one-shot HSE06 on r2SCAN+rVV10 orbitals and geometries predicts that a free-standing (211) film of 5 cation layers cut from antipolar orthorhombic (Pbca) ZrO2 (indexed on a 10.1 × 5.3 × 5.1 Å cell, with 4 H2O taken up on each face per 91 Å² cell) (remark: the same calculation in r2SCAN+rVV10 missed its lab check) has a surface energy σ (mean of both faces, relative to the crystal and free H2O at 0 K) of 0.35 J m⁻² and an adsorption energy per H$_{2}$O relative to the bare film (negative if favorable) of -1.136 eV.
HSE06 on r2SCAN+rVV10 geometries predicts that a free-standing (100) slab of monoclinic (P21/c) HfO$_{2}$ with 6 cation layers (bare) (remark: not checked against measurements) has a surface energy σ (mean of both faces) of 1.82 J m⁻², an energy difference E − E$_{m}$ (m: bulk monoclinic P21/c phase) of 515.5 meV per cation and an absolute difference in E$_{vac}$ between the top and bottom surfaces of 0.00 eV.